{"formula": "initially bare Cu(110), after adsorbing 2.8 I per nm²", "case": "reaction I(g) → I(surface), 0.72 nm² cell", "xc": "rev-vdW-DF2//r2SCAN+rVV10", "remark": "r2SCAN+rVV10 missed its lab check", "integral reaction energy at this coverage, averaged from zero coverage [eV]": -3.08}
{"formula": "initially bare Si0.5Ge0.5(100), with buckled dimers (p(2×2)), after adsorbing 1.6 Br per nm²", "case": "reaction 1/2 Br2(g) → Br(surface), 1.23 nm² cell", "xc": "(RPA+rSE)@PBEsol//r2SCAN+rVV10", "remark": "r2SCAN+rVV10 missed its lab check on metals; one random arrangement of the alloy", "integral reaction energy at this coverage, averaged from zero coverage [eV]": -2.14}
{"formula": "initially bare wurtzite ZnO(10-10), after replacing 4.5 O per nm² by 2 Cl each", "case": "reaction O(surface) + Cl2(g) → 2 Cl(surface) + 1/2 O2(g), 1.34 nm² cell", "xc": "RPBE//r2SCAN+rVV10", "remark": "not checked against measurements; a rebuilt layer, which a real surface needn't reach", "integral reaction energy at this coverage, averaged from zero coverage [eV]": -1.20}
{"formula": "H-terminated Si(100)-(2×1), one H per dimer atom, after substituting I for 1.7 H per nm²", "case": "reaction H(surface) + HI(g) → I(surface) + H2(g), 1.18 nm² cell", "xc": "rev-vdW-DF2//r2SCAN+rVV10", "remark": "r2SCAN+rVV10 missed its lab check on metals", "integral reaction energy at this coverage, averaged from zero coverage [eV]": -0.96, "ΔE_r averaged over the coverage interval starting at 0.8 nm⁻² and ending at this coverage [eV]": -0.96}
{"formula": "4H-SiC(0001), with one H on each top Si atom, after adsorbing 12.2 O per nm²", "case": "reaction O(g) → O(surface), 0.98 nm² cell", "xc": "HSE06//r2SCAN+rVV10", "remark": "r2SCAN+rVV10 missed its lab check on metals; a rebuilt layer, which a real surface needn't reach; on the hexagonally stacked one of this polytype's two terraces", "integral reaction energy at this coverage, averaged from zero coverage [eV]": -6.99}
{"formula": "rearranged form of fluorinated β-Ga2O3(010), with terminal F and bridging F, after replacing 2.2 O per nm² by 2 F each", "case": "reaction O(surface) + 2 HF(g) → 2 F(surface) + H2O(g), 1.37 nm² cell", "xc": "RPBE//r2SCAN+rVV10", "remark": "not checked against measurements; a rebuilt layer, which a real surface needn't reach", "integral reaction energy at this coverage, averaged from zero coverage [eV]": -0.67, "ΔE_r averaged over the coverage interval starting at 1.5 nm⁻² and ending at this coverage [eV]": -0.94}
{"formula": "rearranged form of bare C54-TiSi2(001), after adsorbing 15.3 Cl per nm²", "case": "reaction 1/2 Cl2(g) → Cl(surface), 1.57 nm² cell", "xc": "rev-vdW-DF2//r2SCAN+rVV10", "remark": "not checked against measurements; a rebuilt layer, which a real surface needn't reach", "integral reaction energy at this coverage, averaged from zero coverage [eV]": -1.94, "ΔE_r averaged over the coverage interval starting at 11.5 nm⁻² and ending at this coverage [eV]": -1.55}
{"formula": "F-bearing a-HfO2 + 1.7 HF(ads)/nm² in a rearranged geometry", "case": "reaction HF(g) → HF(surface, split or whole), 1.20 nm² cell", "xc": "HSE06//r2SCAN+rVV10", "remark": "not checked against measurements; a rebuilt layer, which a real surface needn't reach; one patch of a glass that a learned potential made", "integral reaction energy at this coverage, averaged from zero coverage [eV]": -1.06, "ΔE_r averaged over the coverage interval starting at 0.8 nm⁻² and ending at this coverage [eV]": -1.20}
{"formula": "TiO2 (anatase) (101) surface, clean before treatment, with O loss of 0.9 atoms/nm² compensated by 2 Br per lost O", "case": "reaction O(surface) + 2 HBr(g) → 2 Br(surface) + H2O(g), 1.16 nm² cell", "xc": "HSE06//r2SCAN+rVV10", "remark": "not checked against measurements", "integral reaction energy at this coverage, averaged from zero coverage [eV]": -0.74}
{"formula": "rearranged OH-bearing amorphous Al2O3 slab with 1.8 Cl atoms per nm² in place of OH", "case": "reaction OH(surface) + HCl(g) → Cl(surface) + H2O(g), 1.11 nm² cell", "xc": "RPBE//r2SCAN+rVV10", "remark": "not checked against measurements; a rebuilt layer, which a real surface needn't reach; one patch of a glass that a learned potential made", "integral reaction energy at this coverage, averaged from zero coverage [eV]": -0.04, "ΔE_r averaged over the coverage interval starting at 0.9 nm⁻² and ending at this coverage [eV]": 0.23}
{"formula": "H-covered Al(110) at a coverage of 2.2 H atoms/nm², starting from the clean surface", "case": "reaction 1/2 H2(g) → H(surface), 0.90 nm² cell", "xc": "rev-vdW-DF2//r2SCAN+rVV10", "remark": "r2SCAN+rVV10 missed its lab check", "integral reaction energy at this coverage, averaged from zero coverage [eV]": 0.07, "ΔE_r averaged over the coverage interval starting at 1.1 nm⁻² and ending at this coverage [eV]": 0.07}
{"formula": "initially bare Ag(111), after adsorbing 10.4 I per nm²", "case": "reaction I(g) → I(surface), 0.86 nm² cell", "xc": "RPBE//r2SCAN+rVV10", "remark": "r2SCAN+rVV10 missed its lab check; a rebuilt layer, which a real surface needn't reach", "integral reaction energy at this coverage, averaged from zero coverage [eV]": -1.59}
{"formula": "F adsorbed on clean NiAl(110), coverage 17.3 nm⁻²", "case": "reaction HF(g) → F(surface) + 1/2 H2(g), 0.92 nm² cell", "xc": "RPBE//r2SCAN+rVV10", "remark": "r2SCAN+rVV10 missed its lab check; a rebuilt layer, which a real surface needn't reach", "integral reaction energy at this coverage, averaged from zero coverage [eV]": -1.16}
{"formula": "N/Ge(100), coverage 3.1 N nm⁻², adsorbed on the clean p(2×2) buckled-dimer reconstruction", "case": "reaction NH3(g) → N(surface) + 3/2 H2(g), 1.28 nm² cell", "xc": "RPBE//r2SCAN+rVV10", "remark": "r2SCAN+rVV10 missed its lab check on metals; a rebuilt layer, which a real surface needn't reach", "integral reaction energy at this coverage, averaged from zero coverage [eV]": 1.29}
{"formula": "initially bare Mo(100), after adsorbing 7.6 N per nm²", "case": "reaction N(g) → N(surface), 0.79 nm² cell", "xc": "rev-vdW-DF2//r2SCAN+rVV10", "remark": "r2SCAN+rVV10 missed its lab check; r2SCAN+rVV10's magnetism here may be an artefact", "integral reaction energy at this coverage, averaged from zero coverage [eV]": -7.26}
{"formula": "Br-covered Ru(0001) at a coverage of 4.0 Br atoms/nm², starting from the clean surface", "case": "reaction 1/2 Br2(g) → Br(surface), 0.76 nm² cell", "xc": "RPBE//r2SCAN+rVV10", "remark": "r2SCAN+rVV10 missed its lab check", "integral reaction energy at this coverage, averaged from zero coverage [eV]": -1.92, "ΔE_r averaged over the coverage interval starting at 1.3 nm⁻² and ending at this coverage [eV]": -1.91}